At the r²SCAN level, Au3SnBiSb (Cmcm) (remark: doubtful: the cell and its end members may not have kept one structure) shows an enthalpy of mixing ΔH_mix from the I4/mmm end members Au₃SnSb₂ and Au₃SnBi₂ of 5.523 meV atom⁻¹.